Relaxed structures from a DFT study of Nb on B's site in Al7BN8 (Cm)

They can include metastable forms and reference structures, such as a clean host or a free molecule. Learned potentials proposed many of the starting structures, and made any amorphous part.

A periodic cell (Al42B5N48Nb, charge -4, net moment 4 μB), relaxed in DD-RSH-CAM:
96
Lattice="9.7657 0 0.0055 4.8829 -9.1373 0.0027 -0.0177 0 -10.5579" pbc="T T T"
Al -0.004 -0.008 -10.554
Al 9.871 -9.13 -10.543
Al 4.979 -6.096 -10.529
Al 9.717 -6.099 -10.549
N 12.869 -6.072 -10.507
N 10.405 -7.593 -9.667
Al 7.355 -4.541 -9.69
Al 7.393 -1.554 -9.738
Al 2.478 -1.532 -9.687
N 5.543 -1.543 -9.721
Al 7.36 -7.658 -9.618
N 5.451 -7.634 -9.619
Al 12.255 -7.573 -9.633
Al 2.478 -4.582 -9.616
N 10.356 -4.603 -9.616
N 5.46 -4.542 -9.637
N 10.343 -1.531 -9.641
N 3.242 -2.014 -8.11
N 8.099 -7.205 -8.004
Al 9.887 -7.538 -7.889
Al 4.911 -4.581 -7.854
N 7.889 -4.348 -7.855
Al 5.026 -1.634 -7.945
N 7.837 -1.632 -7.882
Al 9.758 -1.556 -7.853
Al 4.875 -7.602 -7.839
N 12.712 -7.495 -7.769
N 3.006 -4.816 -7.76
Al 9.792 -4.564 -7.842
B 7.341 -3.05 -7.073
Nb 2.72 -0.088 -7.107
N 5.526 -6.088 -6.992
N 10.609 -6.073 -6.973
B 12.213 -6.111 -6.991
Al 7.373 -5.941 -6.959
Al 2.476 -3.16 -6.96
N 5.715 -3.088 -7.025
N 10.398 -3.063 -6.978
N 0.453 -0.008 -7.009
N 5.387 -0.024 -6.995
Al 7.34 -0.041 -6.952
N 7.85 -3.03 -5.613
N 12.773 -6.12 -5.37
Al 4.902 -6.091 -5.26
Al 5.038 -3.055 -5.26
Al 9.876 -6.088 -5.237
N 8 -6.023 -5.21
N 3.146 -3.081 -5.234
Al 9.706 -3.044 -5.231
N 7.922 -0.052 -5.191
Al 0.046 -0.011 -5.237
Al 4.933 -0.015 -5.143
N 8.019 -9.108 -4.833
N 5.524 -4.596 -4.352
N 10.403 -4.559 -4.354
Al 12.27 -7.656 -4.322
N 5.473 -7.597 -4.334
N 10.416 -7.595 -4.319
Al 7.373 -7.519 -4.26
Al 2.507 -4.569 -4.346
Al 7.448 -4.436 -4.265
Al 7.447 -1.659 -4.255
Al 2.492 -1.581 -4.309
N 5.552 -1.555 -4.327
N 10.373 -1.534 -4.347
Al 4.94 -7.645 -2.551
Al 9.811 -7.572 -2.557
Al 4.993 -4.578 -2.576
Al 9.746 -4.53 -2.596
Al 9.75 -1.571 -2.583
Al 4.976 -1.549 -2.571
N 12.798 -7.677 -2.482
N 3.065 -4.467 -2.524
N 3.045 -1.733 -2.475
N 7.902 -7.488 -2.434
N 7.863 -4.905 -2.406
N 7.875 -1.179 -2.39
Al 7.458 -3.055 -1.897
N 10.561 -9.098 -1.729
B 12.229 -9.072 -1.693
B 7.366 -6.15 -1.663
N 5.661 -6.129 -1.706
N 10.411 -6.051 -1.705
Al 12.25 -6.054 -1.681
B 2.485 -3.063 -1.709
N 5.578 -3.062 -1.727
N 10.615 -3.063 -1.721
N 0.659 -0.038 -1.722
Al 2.501 -0.044 -1.736
N 2.983 -3.088 -0.186
N 12.773 -9.085 -0.087
N 7.838 -6.122 -0.116
N 8.023 -3.065 -0.061
Al 9.888 -3.069 0.004
Al 4.885 -3.045 -0.027
N 3.14 -0.017 -0.012

A periodic cell (Al42B5N48Nb, charge -3, net moment 1 μB), relaxed in DD-RSH-CAM with forces of up to 0.10 eV/Å left:
96
Lattice="9.7657 0 0.0055 4.8829 -9.1373 0.0027 -0.0177 0 -10.5579" pbc="T T T"
Al 4.864 -9.133 -10.553
N 7.974 -9.127 -10.49
N 7.981 -3.063 -10.525
Al 9.85 -3.047 -10.537
Al 4.975 -0.015 -10.531
Al 7.336 -7.565 -9.699
N 10.408 -7.593 -9.712
Al 12.266 -7.59 -9.739
Al 2.471 -4.612 -9.71
N 5.516 -1.56 -9.675
Al 2.446 -1.541 -9.661
N 5.455 -7.612 -9.643
N 10.347 -4.595 -9.644
N 5.472 -4.545 -9.626
Al 7.353 -4.539 -9.632
Al 7.37 -1.566 -9.642
N 10.327 -1.511 -9.623
N 8.074 -7.258 -8.045
N 3.191 -1.853 -8
Al 4.873 -7.602 -7.858
Al 9.91 -7.526 -7.938
N 12.718 -7.506 -7.88
N 3.013 -4.775 -7.873
Al 4.917 -4.598 -7.853
Al 9.81 -4.547 -7.863
Al 5.022 -1.607 -7.901
N 7.901 -4.344 -7.78
N 7.834 -1.65 -7.776
Al 9.763 -1.525 -7.839
Nb 7.742 -9.117 -7.082
B 12.217 -6.091 -7.075
N 5.408 -9.132 -7.003
N 10.291 -9.128 -6.991
Al 12.223 -9.105 -6.951
N 5.519 -6.097 -6.984
N 10.586 -6.055 -7.036
Al 7.355 -5.96 -6.978
Al 2.487 -3.202 -6.978
N 5.72 -3.081 -6.988
B 7.33 -3.037 -6.992
N 10.411 -3.043 -6.997
N 12.722 -6.101 -5.615
N 7.881 -3.035 -5.389
Al 9.909 -6.096 -5.265
Al 9.778 -3.052 -5.264
Al 4.94 -9.133 -5.239
Al 9.799 -9.128 -5.152
N 12.815 -9.093 -5.196
Al 4.815 -6.1 -5.235
N 8.004 -6.103 -5.249
N 3.104 -3.089 -5.228
Al 4.987 -3.052 -5.246
N 3.081 -0.015 -4.908
N 5.511 -4.583 -4.368
Al 7.38 -4.591 -4.358
N 10.39 -4.553 -4.361
N 5.484 -7.607 -4.347
N 10.417 -7.597 -4.329
Al 12.319 -7.494 -4.263
Al 2.551 -4.691 -4.286
N 5.516 -1.539 -4.327
Al 7.378 -1.485 -4.334
N 10.345 -1.55 -4.33
Al 7.355 -7.56 -4.244
Al 2.47 -1.612 -4.241
Al 4.85 -7.572 -2.586
Al 9.873 -7.599 -2.56
Al 4.856 -4.619 -2.609
Al 9.873 -4.565 -2.582
Al 4.931 -1.572 -2.558
N 7.942 -4.692 -2.53
N 7.904 -1.466 -2.493
Al 9.809 -1.493 -2.55
N 12.739 -7.967 -2.397
N 7.939 -7.428 -2.442
N 2.971 -4.23 -2.43
N 3.019 -1.63 -2.431
Al 12.338 -6.087 -1.906
N 5.533 -9.103 -1.714
Al 7.372 -9.099 -1.689
N 5.737 -6.084 -1.724
B 7.362 -6.074 -1.705
N 10.461 -6.076 -1.731
N 5.525 -3.098 -1.719
Al 7.362 -3.093 -1.7
B 2.467 -2.994 -1.68
N 10.545 -3.009 -1.71
B 7.331 -0.073 -1.694
N 5.664 -0.049 -1.719
N 7.874 -6.043 -0.166
N 12.9 -6.085 -0.069
N 2.961 -3.037 -0.128
N 7.878 -0.055 -0.094
Al 4.996 -6.077 -0.006
Al 9.778 -6.089 -0.034
Al 4.859 -3.054 -0.009

A periodic cell (Al42B5N48Nb, charge -3, net moment 3 μB), relaxed in DD-RSH-CAM:
96
Lattice="9.7657 0 0.0055 4.8829 -9.1373 0.0027 -0.0177 0 -10.5579" pbc="T T T"
N 7.998 -9.126 -10.541
N 7.986 -3.065 -10.522
Al 9.86 -3.045 -10.535
Al 4.986 -0.014 -10.546
Al 7.351 -7.604 -9.685
N 10.41 -7.596 -9.712
Al 12.266 -7.589 -9.743
Al 2.472 -4.606 -9.711
N 5.517 -1.554 -9.674
N 5.458 -7.615 -9.64
N 10.347 -4.597 -9.643
N 5.472 -4.543 -9.626
Al 7.355 -4.546 -9.636
Al 7.37 -1.567 -9.646
Al 2.465 -1.5 -9.641
N 10.331 -1.507 -9.618
N 8.08 -7.238 -8.046
N 3.197 -1.873 -7.992
Al 4.863 -7.592 -7.862
Al 9.905 -7.517 -7.94
N 12.712 -7.512 -7.881
N 3.013 -4.783 -7.872
Al 4.917 -4.598 -7.854
Al 9.811 -4.546 -7.864
Al 5.017 -1.613 -7.9
N 7.901 -4.336 -7.78
N 7.828 -1.645 -7.776
Al 9.754 -1.534 -7.842
Nb 7.603 -9.114 -7.082
B 12.218 -6.092 -7.075
N 5.377 -9.131 -6.994
N 10.255 -9.125 -6.992
Al 12.208 -9.105 -6.953
N 5.522 -6.097 -6.982
N 10.586 -6.053 -7.033
Al 7.36 -5.953 -6.979
Al 2.491 -3.209 -6.974
N 5.72 -3.081 -6.985
B 7.33 -3.035 -6.995
N 10.413 -3.043 -6.994
N 12.723 -6.105 -5.618
N 7.883 -3.034 -5.388
N 8.006 -6.098 -5.251
Al 9.911 -6.091 -5.262
Al 9.781 -3.052 -5.261
Al 4.913 -9.134 -5.224
N 12.797 -9.094 -5.197
Al 4.815 -6.101 -5.234
N 3.109 -3.098 -5.225
Al 4.989 -3.058 -5.244
Al 9.813 -9.128 -5.142
N 3.094 -0.017 -4.918
N 5.489 -7.611 -4.35
N 5.513 -4.587 -4.366
Al 7.383 -4.589 -4.354
N 10.394 -4.551 -4.359
N 10.418 -7.593 -4.328
Al 12.32 -7.486 -4.258
Al 2.556 -4.698 -4.278
N 5.518 -1.544 -4.327
Al 7.379 -1.491 -4.33
N 10.351 -1.546 -4.333
Al 7.365 -7.556 -4.249
Al 2.48 -1.619 -4.248
Al 4.857 -7.574 -2.586
Al 9.87 -7.597 -2.56
Al 4.862 -4.615 -2.604
Al 9.873 -4.565 -2.579
Al 4.932 -1.572 -2.557
N 7.937 -7.423 -2.453
N 7.943 -4.69 -2.528
N 7.911 -1.468 -2.494
Al 9.816 -1.497 -2.549
N 12.748 -7.965 -2.397
N 2.978 -4.233 -2.422
N 3.02 -1.639 -2.441
Al 12.339 -6.086 -1.901
N 5.537 -9.104 -1.719
Al 7.377 -9.102 -1.708
N 5.734 -6.085 -1.726
B 7.363 -6.079 -1.704
N 10.461 -6.077 -1.729
N 5.528 -3.094 -1.715
Al 7.366 -3.092 -1.696
B 2.475 -2.995 -1.676
N 10.547 -3.011 -1.711
B 7.341 -0.071 -1.699
N 5.675 -0.047 -1.73
N 7.869 -6.056 -0.168
N 12.905 -6.083 -0.065
N 2.957 -3.023 -0.124
N 7.883 -0.055 -0.096
Al 4.888 -9.134 0.003
Al 5.003 -6.078 -0.003
Al 9.773 -6.092 -0.033
Al 4.855 -3.05 -0.005

A periodic cell (Al42B5N48Nb, charge -1, net moment 1 μB), relaxed in DD-RSH-CAM:
96
Lattice="9.7657 0 0.0055 4.8829 -9.1373 0.0027 -0.0177 0 -10.5579" pbc="T T T"
Al 0.004 -0.001 -10.553
Al 4.997 -6.075 -10.542
N 12.895 -6.085 -10.54
N 8.012 -3.054 -10.543
Al 9.879 -3.064 -10.539
N 3.122 -0.001 -10.518
Al 5.007 -0.001 -10.536
Al 7.35 -7.583 -9.701
N 10.427 -7.588 -9.694
Al 12.279 -7.588 -9.671
Al 2.467 -1.557 -9.705
N 5.544 -1.55 -9.697
Al 7.396 -1.551 -9.674
N 5.466 -7.62 -9.643
Al 2.48 -4.614 -9.641
N 10.361 -4.604 -9.624
N 5.478 -4.536 -9.627
Al 7.363 -4.524 -9.639
N 10.35 -1.519 -9.641
N 3.213 -1.872 -8.051
N 8.096 -7.267 -8.047
Al 4.898 -7.614 -7.856
Al 9.927 -7.527 -7.921
Al 4.937 -4.591 -7.851
Al 5.044 -1.611 -7.924
Al 9.781 -1.527 -7.854
N 12.736 -7.49 -7.802
N 3.029 -4.793 -7.79
Al 9.82 -4.549 -7.848
N 7.912 -4.346 -7.787
N 7.852 -1.648 -7.804
Nb 2.868 -0.001 -7.104
N 5.537 -6.099 -7
N 10.618 -6.059 -6.991
B 12.22 -6.095 -7.005
Al 7.374 -5.964 -6.995
Al 2.491 -3.175 -6.999
N 5.734 -3.08 -6.995
B 7.337 -3.044 -7.008
N 10.42 -3.04 -6.997
N 0.552 -0.002 -7.007
N 5.416 0 -6.999
Al 7.342 0 -6.971
N 12.761 -6.098 -5.392
N 7.878 -3.04 -5.396
Al 4.884 -6.098 -5.28
N 7.997 -6.099 -5.253
Al 9.885 -6.096 -5.256
N 3.115 -3.039 -5.257
Al 5.002 -3.043 -5.26
Al 9.767 -3.041 -5.277
Al 0.078 -0.001 -5.248
Al 4.897 -0.001 -5.172
N 7.949 -0.001 -5.227
N 3.068 0 -4.911
Al 2.497 -4.551 -4.374
N 5.498 -4.593 -4.365
Al 7.379 -4.587 -4.372
N 10.381 -4.545 -4.362
N 5.469 -7.587 -4.336
N 10.406 -7.604 -4.331
Al 12.266 -7.633 -4.345
Al 7.353 -7.549 -4.253
Al 2.471 -1.59 -4.255
N 10.352 -1.552 -4.333
N 5.524 -1.535 -4.334
Al 7.384 -1.506 -4.348
Al 4.953 -7.625 -2.56
Al 9.842 -7.588 -2.565
Al 4.96 -4.564 -2.589
Al 9.843 -4.575 -2.586
Al 4.96 -1.551 -2.569
Al 9.836 -1.514 -2.557
N 12.806 -7.747 -2.498
N 7.927 -4.676 -2.539
N 3.045 -4.462 -2.542
N 3.04 -1.709 -2.451
N 7.925 -1.391 -2.501
N 7.923 -7.429 -2.448
N 5.706 -6.083 -1.734
B 7.358 -6.074 -1.702
N 10.435 -6.076 -1.713
Al 12.271 -6.089 -1.7
B 2.476 -3.065 -1.705
N 5.553 -3.062 -1.716
N 10.59 -3.056 -1.731
Al 7.388 -3.049 -1.703
N 0.68 -0.001 -1.714
Al 2.518 0 -1.702
N 5.707 0 -1.743
B 7.349 0 -1.72
N 7.859 -6.045 -0.171
N 2.977 -3.094 -0.174
N 7.897 -0.001 -0.139
Al 9.76 -6.092 -0.003
Al 4.878 -3.047 -0.006

A periodic cell (Al42B5N48Nb, charge -1, net moment 3 μB), relaxed in DD-RSH-CAM:
96
Lattice="9.7657 0 0.0055 4.8829 -9.1373 0.0027 -0.0177 0 -10.5579" pbc="T T T"
Al 0.01 -0.001 -10.555
Al 5.017 -0.001 -10.55
Al 5.005 -6.078 -10.54
N 12.9 -6.082 -10.537
N 8.017 -3.056 -10.54
Al 9.888 -3.062 -10.537
Al 7.366 -7.62 -9.685
N 10.429 -7.592 -9.693
Al 12.279 -7.587 -9.675
Al 7.395 -1.553 -9.679
Al 2.483 -1.52 -9.691
N 5.545 -1.546 -9.696
N 5.469 -7.623 -9.639
Al 2.482 -4.607 -9.644
N 10.361 -4.606 -9.623
N 5.479 -4.533 -9.626
Al 7.365 -4.532 -9.641
N 10.352 -1.516 -9.638
N 3.218 -1.895 -8.051
N 8.102 -7.243 -8.047
Al 4.889 -7.603 -7.859
Al 9.92 -7.521 -7.922
Al 4.937 -4.591 -7.851
Al 5.038 -1.618 -7.925
Al 9.771 -1.537 -7.858
N 12.729 -7.496 -7.801
N 3.028 -4.803 -7.789
Al 9.819 -4.549 -7.848
N 7.911 -4.337 -7.785
N 7.845 -1.643 -7.805
Nb 2.741 -0.004 -7.11
N 5.539 -6.1 -6.997
N 10.618 -6.059 -6.989
B 12.219 -6.098 -7.009
Al 7.378 -5.958 -6.993
Al 2.494 -3.184 -6.998
N 5.734 -3.08 -6.992
B 7.336 -3.041 -7.012
N 10.421 -3.039 -6.995
N 0.523 -0.002 -7
N 5.379 -0.001 -6.997
Al 7.326 -0.001 -6.971
N 12.763 -6.099 -5.389
N 7.88 -3.038 -5.392
Al 4.886 -6.099 -5.277
N 8.002 -6.092 -5.253
Al 9.888 -6.09 -5.254
N 3.119 -3.045 -5.257
Al 5.005 -3.048 -5.257
Al 9.769 -3.039 -5.274
Al 0.053 0 -5.235
Al 4.912 0 -5.159
N 7.932 -0.001 -5.227
N 3.082 0.001 -4.922
Al 2.501 -4.553 -4.369
N 5.502 -4.595 -4.363
Al 7.383 -4.585 -4.366
N 10.385 -4.542 -4.36
N 5.475 -7.591 -4.339
N 10.408 -7.599 -4.329
Al 12.267 -7.628 -4.339
Al 7.363 -7.544 -4.259
Al 2.481 -1.594 -4.262
N 5.526 -1.539 -4.332
Al 7.384 -1.511 -4.342
N 10.359 -1.546 -4.337
Al 4.958 -7.623 -2.56
Al 9.842 -7.586 -2.563
Al 4.963 -4.564 -2.585
Al 9.845 -4.575 -2.582
Al 4.96 -1.552 -2.566
Al 9.842 -1.515 -2.557
N 12.812 -7.747 -2.498
N 7.923 -7.423 -2.458
N 7.931 -4.672 -2.536
N 3.049 -4.466 -2.539
N 3.04 -1.715 -2.461
N 7.931 -1.392 -2.501
N 5.717 0 -1.751
N 5.707 -6.083 -1.734
B 7.361 -6.08 -1.699
N 10.437 -6.077 -1.71
Al 12.274 -6.09 -1.697
B 2.478 -3.059 -1.703
N 5.554 -3.061 -1.713
N 10.591 -3.054 -1.732
Al 7.391 -3.049 -1.699
N 0.683 0 -1.718
Al 2.522 0 -1.722
B 7.356 -0.001 -1.722
N 7.855 -6.057 -0.172
N 2.973 -3.083 -0.176
N 7.902 -0.001 -0.14
Al 9.755 -6.096 -0.001
Al 4.873 -3.044 -0.004
N 3.163 -0.001 -0.009
